DFT results

[r2SCAN ΔSCF] a-InGaZnO4 model prepared by cooling at 3 K/ps, O atom (of a hydroxyl; neighbours Ga at 1.96 Å (which has 5 O), In at 2.40 Å (6 O), In at 2.53 Å (4 O), In at 2.57 Å (6 O); H at 1.026 Å; 1.03 Å from the defect) at interstitial H (charge -1; as a hydroxyl; nearest metals In at 2.3 Å, Ga at 2.5 Å, In at 2.5 Å, Ga at 2.8 Å and Zn at 3.0 Å) (remark: a learned potential made the glass; metals trap two of the electrons, and in HSE06 such forms are almost never as stable as charge +1; without the cell's charged background, about 0.2 eV higher per unit of positive charge): core-level O 1s binding-energy shift (relative to its element's mean in the defect-free film) = 0.72 eV